Simulation summary

Crystal  Symmetry  System  Functional  Remark  Result
bilayer of a-HfO₂ on top of a-InGa₃Zn₂O₈  -  model's 3 O atoms bonded to three Ga and one Zn in the amorphous InGa3Zn2O8 in a stack  PBEsol on HSE06 geometries  atoms' shifts narrowly missed their lab check; one small model of the interface  mean initial-state O 1s binding-energy shift (relative to the mean line inside the amorphous InGa3Zn2O8) 0.66 eV; lowest initial-state O 1s binding-energy shift (relative to the mean line inside the amorphous InGa3Zn2O8) 0.41 eV; highest initial-state O 1s binding-energy shift (relative to the mean line inside the amorphous InGa3Zn2O8) 0.91 eV
GaAs  -  As vacancy (V_As), charge +2, spin 1/2, about C3v symmetry, nucleus: As with 4 Ga at 2.45 to 2.46 Å, 6.03 Å from the atom with the most spin, mean of 6 alike  DD-PBE0 on HSE06 geometries  this charge is never the stable one; the isotropic part lacks core polarization  isotropic ⁷⁵As hyperfine coupling a 17.0 MHz; axial ⁷⁵As hyperfine coupling b (A∥ = a + 2b) 1.29 MHz
+2 charged peroxide defect (self-trapped holes) in amorphous indium gallium zinc oxide (In:Ga:Zn = 2:3:1)  -  on atoms within a few Å of an O site at the top of the valence band, originally bonded to Ga at 1.89 Å, Zn at 2.12 Å, In at 2.24 Å, In at 2.33 Å, Fermi level at the conduction band minimum, against the perfect film  HSE06 hybrid DFT  a learned potential made the glass; not checked against measurements, and a related check on crystals missed; one site in one model  formation energy (charge +2) 4.08 eV
amorphous InGaZnO_x (In/Ga/Zn molar ratio 2/1/1)  -  In atom (bonded to 6 O; 3.87 Å from the defect) (the lower in coupling of 2 such) at an O vacancy holding two H (charge 0; as two H on metals; the missing O was bonded to 2 In and 2 Zn; nearest metals Zn at 2.0 Å, In at 2.1 Å, In at 2.2 Å, Zn at 2.5 Å and Zn at 3.4 Å)  LAK on r2SCAN geometries  such values missed their lab check, which had only other elements; a learned potential made the glass  quadrupole coupling C_Q of ¹¹⁵In -83 MHz
clean (111) surface of copper  -  C atom (bonded to 3 H and Si; one of 3 alike) of intact adsorbed SiMe3(NMe2), adsorbed at an areal density of 1.14/nm²  PBEsol ΔSCF on r2SCAN+rVV10 geometries  its lab check passed, but had no case like this; the hole is probably overscreened in this small cell  core-level C 1s binding energy (from the Fermi level, calibrated to one measured line) 284.09 eV
W  Im-3m, cubic  S interstitial at the 1/2⟨111⟩ edge dislocation, b = 1/2⟨111⟩, line direction ⟨112⟩, slip plane (110), defect spacing of 7.7 Å along the line  GGA-PBEsol  -  distance from S to its nearest atom (in the bulk) 2.12 Å; Löwdin charge of S (in the bulk) 0.38 e
interstitial O in amorphous InGaZnO4 of low density (5.24 g/cm³)  -  charge -1, with O bonded to Ga at 1.86 Å, Zn at 2.12 Å, Ga at 2.15 Å  r2SCAN meta-GGA  a learned potential made the glass; a lower form of another sort isn't counted  Bader charge of that O -1.04 e
gaseous ZnCl(NEtMe)  -  name: chloro(ethylmethylamido)zinc  ωB97X-D3(BJ)  -  zero-point energy 3.036 eV
freestanding (001)-oriented monoclinic Hf₀.₅Zr₀.₅O₂ (P21/c) thin film with a thickness of 2 cation layers  -  lateral cell dimensions optimized, areas counted as cut, Hf and Zr on alternating atomic planes, nothing adsorbed  r2SCAN+rVV10  not checked against measurements; the film left that phase as it relaxed, and what it became depends on the search  spacing between cation layers 1 and 2 (counted from the surface, mean of both faces) 2.402 Å
LiTaO3  R3c  LiNbO3-type structure, in compression along [10-10], other stresses relaxed  r2SCAN meta-GGA  past the first instability in r2SCAN  volume change (at 18% compressive strain) -10.9 %; volume change (at 20% compressive strain) -12.2 %; volume change (at 21% compressive strain) -12.8 %; volume change (at 21.5% compressive strain) -13.2 %
ClF₃ adsorbed on Si(100)-(2×1) with one NH₂ and one H per dimer, all NH₂ on the same side of the row  -  coverage 0.85 per nm², reacted: split into Cl (on Si) and 3 × F (on Si), 3 Cl-F bonds opened  HSE06-D3//r2SCAN+rVV10  not checked against measurements; other products may be lower  reactive adsorption energy from the gas (negative if exothermic) -11.00 eV
gas-phase reaction TeHEt → TeH + Et  -  -  ωB97M(2)//PBE0-D3(BJ)  spin-orbit coupling is treated only roughly  bond dissociation enthalpy at 298 K 218.7 kJ/mol
clean (0001) surface of cobalt  -  surface Co atom (bonded to 9 Co, and to N and 3 Si of the adsorbate; level with the adsorbate-free surface's top heavy atom) beside reacted trisilylamine (split into H8NSi3 (on Co) and H (on Co)), adsorbed at an areal density of 1.19/nm²  r2SCAN ΔSCF on r2SCAN+rVV10 geometries  its lab check passed, but had no case like this; its calibration, in a metal, may not carry over; other products may be lower; about the mean of a spin-split line  core-level Co 2p3/2 binding energy (from the Fermi level, calibrated to one measured line) 778.48 eV
Ge  Fd-3m, cubic  shear plane (111), shear direction [1-10], remaining stresses zero  r2SCAN meta-GGA  -  true shear stress (at 21% shear strain) 6.92 GPa; true shear stress (at 24.5% shear strain) 7.19 GPa; true shear stress (at 28% shear strain) 7.05 GPa; true shear stress (at 31.5% shear strain) 6.92 GPa
an O vacancy with added H near the interface of amorphous HfO2 on amorphous In3GaZn2O8  -  0.5 Å into the amorphous In3GaZn2O8 from interface 2  HSE06 hybrid DFT  one site in one model; the defect moves or rebonds away from this site; a lower structure may be missing; the passivant doesn't stay bonded at the defect; includes a wider rearrangement of the stack; not checked against measurements  binding energy (positive if bound) relative to interstitial H 6.3 Å into the amorphous In3GaZn2O8 (Fermi level at the VBM of amorphous In3GaZn2O8) -0.29 eV; binding energy (positive if bound) relative to interstitial H 6.3 Å into the amorphous In3GaZn2O8 (Fermi level at mid-gap of amorphous In3GaZn2O8) -0.29 eV; binding energy (positive if bound) relative to interstitial H 6.3 Å into the amorphous In3GaZn2O8 (Fermi level at the CBM of amorphous In3GaZn2O8) -0.29 eV
amorphous SiO₂ surface bearing 4.1 OH groups per nm²  -  reaction Ru(tmm)(CO)3 → Ru(tmm)(CO)2* + CO (Ru(tmm)(CO)3 = tricarbonyl(trimethylenemethane)ruthenium) at a full inhibitor layer of trimethoxy(propyl)silane (bound by Si(nPr)(OMe)3 + H* → SiC5H13O2* + CH4O; 2.8 per nm²), less one molecule per cell,, 1.45 nm² supercell  r2SCAN+rVV10  not checked against measurements; one patch of a glass that a learned potential made; the slab has a lower form  reaction energy (from the separated reactants to the adsorbed products) 0.71 eV